Calculated properties

## PtMg3Sc4 (P4/mmm, #123)
DFT (r2SCAN) results
Re ε_r at 633 nm wavelength: -3.5
imaginary part of the dielectric function at 633 nm: 14